DFT results

crystal  case  theory  remark  photon energy at which the O K-edge absorption cross section first reaches 0.25 Mb [eV]  O K-edge XAS intensity-weighted average energy (IWAE, 528–548 eV) [eV]  O K-edge XAS peak position (1st of 3 peaks) [eV]  O K-edge photoabsorption peak location (no. 2 of 3) [eV]  position of the 3rd of 3 oxygen K-edge X-ray absorption peaks [eV]
amorphous-phase InGaZnO4  O atom (neighbours Zn at 1.96 Å (which has 4 O), Zn at 2.03 Å (4 O), In at 2.19 Å (6 O), In at 2.23 Å (6 O); 2.58 Å from the defect) at an O vacancy (charge +2; the missing O was bonded to 1 Ga and 2 Zn; nearest metals Zn at 2.2 Å, Ga at 2.5 Å, Zn at 2.8 Å, Ga at 3.1 Å and Ga at 3.5 Å), 1 eV broadening, energy scale calibrated to ZnO's measured peak  r2SCAN with a full core hole  such values missed their lab check; a learned potential made the glass  531.82  538.51  533.6  538.3  542.4